RPBE on r²SCAN geometries gives Ru on Rh's site at the intrinsic stacking fault on (111) in rhodium (Rh) (space group Fm-3m, #225) (remark: not checked against measurements) a segregation energy at the site closest to the fault plane (negative = bound) of -0.043 eV.
RPBE on r²SCAN geometries gives Li on Mo's site at the coherent twin boundary on (112) in molybdenum (Mo) (space group Im-3m, #229) (remark: not checked against measurements; the reference site may not be converged) a segregation energy at the site closest to the fault plane (negative = bound) of 0.134 eV and a minimum segregation energy among sites near the fault, negative if attractive of -0.082 eV.
BEEF-vdW on rescaled rev-vdW-DF2 geometries gives the S_Ni substitutional defect 0.7 Å beneath the Ni-terminated (100) surface of δ-Ni<sub>2</sub>Si (S relaxes to an off-site position, axes chosen so that b < a < c) (remark: the same calculation in rev-vdW-DF2 missed its lab check on pure metals; run without spin, though it may be magnetic; metastable, as the impurity lies lower away from the site) a seg. energy (ref. like site at depth 3.8 Å, negative favors this site) of -2.06 eV.
r²SCAN (VASP) predicts that N on Ge's site at the coherent twin boundary on (111) in germanium (Ge) (space group Fd-3m, #227) (in the q = +1 charge state) (remark: not checked against measurements) has a segregation energy at the site closest to the fault plane (negative = bound) of -0.017 eV and a minimum segregation energy among sites near the fault, negative if attractive of -0.033 eV.
rev-vdW-DF2 gives a single Ge-for-Ir substitution 0.8 Å under the terminating Si plane of IrSi(011) (Ge relaxes to an off-site position, axes chosen so that b < a < c) (remark: this method missed its lab check on pure metals; metastable, as the impurity lies lower away from the site; reference state: a whole plane shifted sideways, so it may depend on the slab's size) a seg. energy (ref. like site at depth 3.5 Å, negative favors this site) of -1.17 eV.
HSE06 on r²SCAN geometries predicts that As on Si's site at the antiphase boundary on (110) in silicon carbide (SiC) (space group F-43m, #216) (after in-plane rigid-body translation from the ideal configuration, in the +1 charge state) (remark: not checked against measurements) has a segregation energy at the site closest to the fault plane (negative = bound) of -0.937 eV.
RPBE on r²SCAN geometries gives Be on W's site at the top of the slip by 1/2[1-11] on (110) in tungsten (W) (space group Im-3m, #229) (remark: not checked against measurements; the reference site may not be converged) a segregation energy at the site closest to the fault plane (negative = bound) of -0.645 eV.
PBEsol on r²SCAN geometries gives Mg on Ga's site at the inversion domain boundary of the type IDB* on (10-10) in gallium nitride (GaN) (space group P6<sub>3</sub>mc, #186) (in the q = -1 charge state) (remark: not checked against measurements) a segregation energy at the site closest to the fault plane (negative = bound) of -0.092 eV.